{"compound": "monoclinic W6C5", "space_group": "C2/m, #12", "system": "(010) face, 9.1 Å slab", "method": "DFT (PBE)", "surface formation energy [J/m2]": 2.77}
{"compound": "MoRu", "space_group": "P-6m2", "system": "(11-20) surface, 6.9 Å film", "method": "DFT (PBEsol)", "surface formation energy [J/m2]": 3.03}
{"compound": "trigonal MgZn3S2Se2", "space_group": "P3m1, #156", "system": "(11-20) face, 8.0 Å slab", "method": "PBEsol+D3", "remark": "doubtful: it includes the strain energy of another functional's geometry", "surface formation energy [J/m2]": 0.64}
{"compound": "orthorhombic IrNiGaBi", "space_group": "Pmn2_1, #31", "system": "(100) face, 7.8 Å slab", "method": "DFT-LDA", "work function Φ [eV]": 4.55}
{"compound": "trigonal ordered In0.5Al0.5P", "space_group": "P3m1, #156", "method": "GFN1-xTB (tight binding)", "volume per atom [Å^3/atom]": 23.8}
{"compound": "Ti2Cl3Br3", "space_group": "Cm", "system": "sheet, 2 layers", "method": "PBE+D3(BJ)", "cleavage energy [J/m2]": 0.24}
{"compound": "monoclinic ordered Si0.25Ge0.75O2", "space_group": "C2, #5", "system": "substitutional chlorine impurity at the oxygen site (site 2 of 4), with 12.5% chlorine", "method": "HSE06 hybrid DFT", "computed HOMO-LUMO energy gap ΔEHL [eV]": 1.859, "net spin magnetization integrated over the cell [Bohr magnetons]": 1, "maximum site-projected spin moment [Bohr magnetons]": 0.361}
{"compound": "tetragonal CoNi3Si8", "space_group": "P4/mmm, #123", "system": "neutral vacancy on the cobalt sublattice, 48-atom supercell", "method": "DFT-LDA", "mean outward relaxation of the nearest neighbours around the defect [Å]": -0.076, "maximum displacement of a host atom from its unrelaxed position [Å]": 0.080}